1. Cs2TlBiF6 in Fm-3m: DFT (PBE) E_f -2.5 eV per atom
2. Li2ClBr in Amm2: PET-OMat-S (machine-learned potential) E_f -1.7 eV per atom
3. Ga6SbPSe4 in C2/m: DFT (PBE) E_f -0.3 eV per atom
4. Ge2SnTiO6 in Amm2: SevenNet-l3i5 (machine-learned potential) E_f -1.7 eV per atom
5. Li2BaI4 in P-42m: LAK (remark: doubtful: it includes the strain energy of another functional's geometry) E_f -1.7 eV per atom
6. palladium disulfide in P63/mmc: MACE-MPA-0 (machine-learned potential) (remark: doubtful: it includes the strain energy of another functional's geometry) E_f 0.0 eV per atom; vs experiment: PdS2 (Pbca): formation enthalpy = -19.4 kcal/mol (298 K)
7. Nb2TiVS8 in Cm: MACE-MPA-0 (machine-learned potential) E_f -0.8 eV per atom
8. Hf4AgCu in C2/m: DFT (PBEsol) E_f -0.1 eV per atom